Compound	Space group	System	Theory	Remark	Ionization energy [eV]
α-MgCl2	R-3m	sheet, 3 layers	r2SCAN+D3(BJ)	-	8.48
trigonal ordered PbS0.5Se0.5(11-20)	P3m1	10.1 Å film	DFT-PBE	-	4.49
CdHgS2	R3m	(11-20) surface, 4.2 Å film	DFT-PBE	-	5.79
Ga2O3	-	(0001) film, about 9 Å thick	DFT-PBE	-	6.83
HfSn2SSe5	Cm	sheet, 2 layers	rev-vdW-DF2	doubtful	6.07
monoclinic ZrO2(010)	-	7.8 Å film	DFT-PBE	-	3.61
PbGeBr2I2	P2/m	sheet, 2 layers	DFT (LDA)	-	6.44
trigonal sodium lithium fluoride Na2LiF3(10-10)	P-3m1	8.2 Å film	DFT-PBE	-	6.82